First-principles data

- ω-Zr [P6/mmm], dilute solid solution of silicon: r2SCAN (remark: it replaces Zr) solution energy relative to the elemental solute -0.70 eV, solution energy E_sol at solute saturation 1.78 eV, volume change ΔV -9.7 Å³ per solute atom
- TaO(PO4) [Pnma], O vacancy defect, Wyckoff position 4a (0, 0, 0): DD-RSH-CAM (remark: further charges may be stable; By its imaginary polar vibration the perfect crystal would distort at 0 K, and these numbers are for the undistorted form) (+1/+2) double donor level above the valence band 5.25 eV, (+1/+2) double donor level below the conduction band 1.33 eV, (0/+1) donor level above the valence band 5.51 eV, (0/+1) donor level below the conduction band 1.06 eV
- AgAuTeSe3 [P21/m], Au vacancy, in the growth that favours it most: r2SCAN+rVV10 with HSE06 band edges (remark: further charges may be stable) defect formation energy with EF halfway between the VBM and CBM 1.06 eV
- Mg5In2 [Ibam], (010) surface, ending in half a plane of Mg over Mg and In: r2SCAN work function 3.70 eV
- monoclinic HfO2 [P21/c], F on O's site next to Y on Hf's site: r2SCAN (-1/0) acceptor level above the valence band 4.79 eV
- Zr2Al3 [Fdd2], (010)-oriented surface, half a plane of Al termination above Zr: r2SCAN surface relaxation Δz of the outer Al atoms (relative to the slab center, outward positive) -0.02 angstrom
- Li2SrGeS4 [I-42m], Eu-on-Sr substitution: r2SCAN with HSE06 band edges no. of unpaired e⁻ (charge +1) 6, no. of unpaired e⁻ (charge 0) 7
- wurtzite BeO, Cu(i) diffusion, q = +1: RPA+ on HSE06's orbitals (remark: this method missed its lab check) ΔEm for migration in the (0 0 1) plane 0.46 eV
- Rb2Li14Pb3O14 [Immm], O vacancy defect, Wyck. pos. 8m, x/a = 0.29, y/b = 0, z/c = 0.25: r2SCAN with HSE06 band edges (remark: further charges may be stable) (+1/+2) double donor level above the valence band 1.68 eV, (+1/+2) double donor level below the conduction band 1.74 eV, (0/+1) donor level above the valence band 1.85 eV, (0/+1) donor level below the conduction band 1.57 eV
- BaSi6ON8 [Imm2], N on Si's site, site 8e at 0.2 0.34 0.97, in the growth that favours it most: r2SCAN with HSE06 band edges (remark: further charges may be stable) charge-state +1 formation energy (EF at the VB maximum) 7.58 eV, charge-state 0 formation energy (EF at the VB maximum) 8.52 eV, charge-state -1 formation energy (EF at the VB maximum) 10.19 eV, charge-state -2 formation energy (EF at the VB maximum) 13.15 eV, charge-state -3 formation energy (EF at the VB maximum) 17.19 eV
- Sc3Ru3As2P [P-62m], (10-10)-oriented surface, Sc termination above As: r2SCAN mean in-plane tensile surface stress 3.1 N/m
- 6H-BaFeO3 [P63/mmc]: r2SCAN+U distance between the nearest iron and oxygen atoms 1.91 angstrom, distance between the nearest barium and oxygen atoms 2.84 angstrom
- beta-Ga2O3 [C2/m], vacancy of Ga next to a vacancy of O: r2SCAN (remark: v_Ga–v_O can rearrange into a lower defect; the host may rearrange around v_Ga(-2); v_Ga can rearrange into a lower defect) pairing energy for Vac(Ga)⁻² + Vac(O)⁺² -> (Vac(Ga)-Vac(O))⁰ (isolated defects minus complex) 3.37 eV
- Zn4BeS5 [I-4m2], S vacancy defect, Wyck. 2c, x/a = 0, y/b = 0.5, z/c = 0.25: HSE06 (0/+2) transition level above the valence band 1.47 eV, (0/+2) transition level below the conduction band 2.28 eV, (-1/0) acceptor level above the valence band 3.00 eV, (-1/0) acceptor level below the conduction band 0.75 eV, (-2/-1) double acceptor level above the valence band 3.15 eV, (-2/-1) double acceptor level below the conduction band 0.60 eV
- SrB2S4 [R-3], (01-15)-oriented surface, half a plane of S termination above 2 S and B: r2SCAN surface energy 0.23 J/m²
- ordered Zr0.5Ti0.5O2 [P2/c], Al-on-Ti substitution: r2SCAN with HSE06 band edges no. of unpaired e⁻ (charge +1) 0.00, no. of unpaired e⁻ (charge 0) 1, no. of unpaired e⁻ (charge -1) 0.00
- ZrSnTe [P4/nmm], (001)-oriented surface, Te termination above Zr: r2SCAN surface relaxation Δz of the outer Te atoms (relative to the slab center, outward positive) 0.10 angstrom
- tetragonal CaWO4, Li-on-Ca substitution: r2SCAN with HSE06 band edges (-1/0) acceptor level above the valence band 0.99 eV, (-1/0) acceptor level below the conduction band 4.69 eV
- Ca4Mn2O7 [Cmce], (201)-oriented surface, CaO termination above 2 O, Ca, Mn and O: r2SCAN+U surface relaxation Δz of the outer Ca atoms (relative to the slab center, outward positive) -0.15 angstrom, surface relaxation Δz of the outer O atoms (relative to the slab center, outward positive) -0.22 angstrom
- CdC10N2H8I2 [Cmmm], (010)-oriented surface, H2I termination above 2 H: r2SCAN+rVV10 cleavage energy 15.6 meV Å⁻², position of filled surface states above the valence band edge 0.18 eV, onset of empty surface states below the bulk CB edge 0.11 eV, mean in-plane tensile surface stress -0.1 N/m
- La2OSe2 [Pnma], (001) surface, ending in Se over La, La, O, Se and Se: r2SCAN+rVV10 position of filled surface states above the valence band edge 0.16 eV, mean in-plane tensile surface stress -0.3 N/m
- C20H44Li2N4 [P-1], O on N's site, site 2i at 0.11 0.59 0.21: r2SCAN+rVV10 with HSE06 band edges (0/+1) donor level above the valence band 1.37 eV, (0/+1) donor level below the conduction band 2.97 eV, (-1/0) acceptor level above the valence band 2.76 eV, (-1/0) acceptor level below the conduction band 1.57 eV
- Y2MnZnC [P4/mmm], (001)-oriented surface, half a plane of MnZn termination above Y2C: r2SCAN surface energy 1.65 J/m²
- ordered Mg0.75Zn0.25O [Cm], Mg vacancy migration, ion charge: 2, path: the easiest that leads in all three directions: r2SCAN on a learned potential's paths migration energy for three-dimensional diffusion 1.35 eV
- MgHg2S3 [Imm2], S vacancy defect, Wyckoff 4d, x = 0, y = 0.16, z = 0.25: r2SCAN+rVV10 with HSE06 band edges (0/+2) transition level above the valence band 0.91 eV, (0/+2) transition level below the conduction band 0.62 eV
- Y3TaO7 [Cmcm], O vacancy defect, Wyck. 16h, x/a = 0.2, y/b = 0.38, z/c = 0.53, allowed chemical potentials that minimize the defect's E_f: r2SCAN with HSE06 band edges (remark: The perfect crystal gains by a distortion that a defect or a carrier set off in another calculation, so it is probably unstable at 0 K, and these numbers are for the undistorted form) defect formation energy with EF halfway between the VBM and CBM -1.35 eV
- TlGeS2 [Pnma], O on S's site, site 8d at 0.16 0.5 0.65, in the growth that favours it most: r2SCAN+rVV10 with HSE06 band edges defect formation energy with EF halfway between the VBM and CBM 0.44 eV
- Fe3Al2Si4 [Cmcm], neutral Si vacancy defect, Wyckoff position 4c at (0, 0.95, 0.25), Si-rich limit: r2SCAN unrelaxed formation energy E_f 2.23 eV
- SrRuIrAs2 [I-4m2], (001) surface, ending in half a plane of Sr over As: r2SCAN work function 1.47 eV
- K3Co2F7 [C2], (311) surface, ending in KF over Co and 2 F: r2SCAN+U atom-projected moment m of the Co atoms closest to the surface 2.53 μ_B
- Y2Cu(SO4)2(TeO3)2 [P-1], (010)-oriented surface, O termination above O and Te, from the bulk band edges: HSE06 ionisation energy 8.33 eV
- Y5In3 [P63/mcm], (0001)-oriented surface, half a plane of Y termination above Y3In3: r2SCAN surface energy 1.01 J/m²